HSEsol run on cubic Rh₂Sb (#225) finished: near-Fermi-level density of states (DOS, window half-width ≈ 0.2 eV) = 0.319 states/eV per atom, average Fermi velocity = 9.579 10⁵ m/s
PBEsol run on tetragonal Mo₅Nb₂Ta (#139) finished: near-Fermi-level density of states (DOS, window half-width ≈ 0.2 eV) = 0.529 states/eV per atom
r2SCAN+rVV10 run on Ru2Ni (P-62m) finished: near-Fermi-level density of states (DOS, window half-width ≈ 0.2 eV) = 1.111 states/eV per atom
LDA run on trigonal Mo₆Ta₂Nb (#162) finished: near-Fermi-level density of states (DOS, window half-width ≈ 0.2 eV) = 0.502 states/eV per atom
mBEEF run on IrCuAl3 (I4mm) finished: near-Fermi-level density of states (DOS, window half-width ≈ 0.2 eV) = 0.319 states/eV per atom
PBEsol run on rhombohedral AlZn₃Li₂ (#166) finished: near-Fermi-level density of states (DOS, window half-width ≈ 0.2 eV) = 0.272 states/eV per atom, Hill-averaged shear modulus GH = 43.87 GPa, VRH Young's modulus = 105.0 GPa, C11 = 119.3 GPa, C12 = 31.42 GPa, C13 = 19.27 GPa
LDA run on SrZn2SnGe (I4mm) finished: near-Fermi-level density of states (DOS, window half-width ≈ 0.2 eV) = 0.253 states/eV per atom
rev-vdW-DF2 run on tetragonal RuW₄ (#139) finished: near-Fermi-level density of states (DOS, window half-width ≈ 0.2 eV) = 1.145 states/eV per atom
r2SCAN+rVV10 run on tetragonal NiIrBaAs₂ (#119) finished: near-Fermi-level density of states (DOS, window half-width ≈ 0.2 eV) = 0.869 states/eV per atom
LDA run on tetragonal Rh₂LaSi₂N (#139) finished: near-Fermi-level density of states (DOS, window half-width ≈ 0.2 eV) = 0.372 states/eV per atom
LDA+U run on tetragonal GaRhEu (#129) finished: near-Fermi-level density of states (DOS, window half-width ≈ 0.2 eV) = 0.446 states/eV per atom, spin polarisation near the Fermi level = 41.08 %, largest on-site spin moment = 6.756 μB
HSE12 run on orthorhombic Al₄NiCuTa₄ (#38) finished: near-Fermi-level density of states (DOS, window half-width ≈ 0.2 eV) = 0.450 states/eV per atom
r2SCAN+rVV10 run on hexagonal Pt₃W (#194) finished: near-Fermi-level density of states (DOS, window half-width ≈ 0.2 eV) = 0.556 states/eV per atom
vdW-DF3-opt2 run on YAl2 (P6/mmm) finished: near-Fermi-level density of states (DOS, window half-width ≈ 0.2 eV) = 0.417 states/eV per atom, average Fermi velocity = 5.760 10⁵ m/s
LDA run on SnMoS4 (Amm2) finished: near-Fermi-level density of states (DOS, window half-width ≈ 0.2 eV) = 0.445 states/eV per atom
PBEsol run on tetragonal Ni₂AgAu₃ (#123) finished: near-Fermi-level density of states (DOS, window half-width ≈ 0.2 eV) = 1.142 states/eV per atom, spin polarisation near the Fermi level = -11.70 %, Hill-averaged shear modulus GH = 34.28 GPa, VRH Young's modulus = 96.52 GPa, C11 = 198.5 GPa, C12 = 158.3 GPa
rSCAN run on tetragonal Rh₂Ru (#139) finished: near-Fermi-level density of states (DOS, window half-width ≈ 0.2 eV) = 0.969 states/eV per atom, average Fermi velocity = 5.455 10⁵ m/s
SCAN+rVV10 run on MnP-type ZrTe finished: near-Fermi-level density of states (DOS, window half-width ≈ 0.2 eV) = 0.394 states/eV per atom
PBEsol run on monoclinic Al₄GaInPd₄ (#12), -3% uniaxial strain along [001] finished: near-Fermi-level density of states (DOS, window half-width ≈ 0.2 eV) = 0.253 states/eV per atom, elastic strain energy = 7.185 meV per atom, uniaxial stress (+ tensile, − compressive) = -4.717 GPa
r2SCAN-L run on tetragonal IrW (#141) finished: near-Fermi-level density of states (DOS, window half-width ≈ 0.2 eV) = 0.825 states/eV per atom, average Fermi velocity = 4.676 10⁵ m/s
LDA run on FeRhCo4 (Amm2) finished: near-Fermi-level density of states (DOS, window half-width ≈ 0.2 eV) = 1.748 states/eV per atom, spin polarisation near the Fermi level = 14.87 %, largest on-site spin moment = 2.239 μB
MS0 run on CuAuSn (I4/mmm) finished: near-Fermi-level density of states (DOS, window half-width ≈ 0.2 eV) = 0.273 states/eV per atom
LDA run on orthorhombic Ru₂C (#58) finished: near-Fermi-level density of states (DOS, window half-width ≈ 0.2 eV) = 1.034 states/eV per atom
PBEsol run on MgIr3 (Imm2), -2.25% biaxial strain in the (001) plane, other dimensions held finished: near-Fermi-level density of states (DOS, window half-width ≈ 0.2 eV) = 0.432 states/eV per atom, average Fermi velocity = 5.894 10⁵ m/s, elastic strain energy = 31.33 meV per atom, avg. in-plane stress (+ = tension) = -16.72 GPa